Simulation summary

ScFeGe (No. 139), magnetic ordering: ferromagnetic; DFT-LDA; magnetization M: 0.0 μ_B/atom
NdIrSb (I41md); DFT (PBEsol); lattice parameter along the a axis: 4.108 angstrom; c lattice constant: 16.67 angstrom; mass density: 10.82 g cm⁻³; mean nearest-neighbour distance: 2.740 angstrom; minimum distance from Ir to its nearest neighbors: 2.576 angstrom; longest Ir bond length in the first coordination shell: 2.598 angstrom
YNiIn (P63/mmc); PET-OMat-S (machine-learned potential); GH: 23.05 GPa; Hill Young's modulus EH: 62.74 GPa; E − E(P6̄2m): 89.85 meV per atom; Poisson's ratio (Voigt–Reuss–Hill average): 0.361; polycrystalline longitudinal elastic wave velocity vl: 3.886 km/s; polycrystalline transverse sound velocity: 1.812 km/s
Li₂VF₆ (No. 162); BLYP; density of states within about 0.2 eV of the Fermi energy: 0.636 states/eV per atom; spin polarization near the Fermi level: 100 %; largest atomic spin magnetic moment: 0.948 μ_B
Nb₂VN₃ (No. 155), +0.8% strain applied along the [11̄00] axis; PET-MAD-S 1.6 (machine-learned potential); strain energy per atom: 1.006 meV per atom; σ (uniaxial, tension positive): 3.829 GPa
Pb2ZnWO6 (I4/m); DFT (PBEsol); electron band mass: 1.46 mₑ
GeI3 (R-3); DFT-LDA; atomic volume: 38 Å³ per atom
NbW3SSe7 (P3m1); r2SCAN+D3(BJ); atomic volume: 21 Å³ per atom
Mg₄PtCu₃ (No. 123); DFT (PBEsol); frequency of the lowest Γ-point optical mode (negative values denote imaginary frequencies): 34.72 1/cm
C₈H₄Cr₂Se₈P₂ (No. 64); r2SCAN+rVV10; mass density: 2.735 g cm⁻³; mean nearest-neighbour distance: 1.632 angstrom; lattice parameter along the a axis: 14.69 angstrom; lattice constant b: 12.91 angstrom; c lattice constant: 11.49 angstrom; average first-shell bond length around the Se site: 1.690 angstrom
ZnSn₂Se₃ (No. 139), at the lattice parameters of CdSn₂Se₃; r2SCAN meta-GGA; mean nearest-neighbour distance: 2.598 angstrom; Zn-site bond length averaged over the 6 nearest neighbours: 2.809 angstrom
KGaC₂O₆ (No. 148); MACE-MPA-0+D3(BJ) (machine-learned potential); atomic volume: 12 Å³ per atom
LuAgMo₂O₈ (No. 164); DD-r2SCANH; computed smallest valence-to-conduction band gap at the same k-point: 6.547 eV; vs measured: LuAgMo2O8 (scheelite-type, I41/a): band gap 3.08 eV
HfRh₄In₂Si (No. 123); rev-vdW-DF2; density of states within about 0.2 eV of the Fermi energy: 0.489 states/eV per atom
alpha-nitrogen (N); DFT-LDA; atomic volume: 17 Å³ per atom
Li4Ba2SrCaP4 (C2/m), +1.5% uniaxial strain along [100], other dimensions held; HSE06 hybrid DFT; mean nearest-neighbour distance: 2.757 angstrom; minimum distance from Li to its nearest neighbors: 2.518 angstrom; longest Li bond length in the first coordination shell: 2.606 angstrom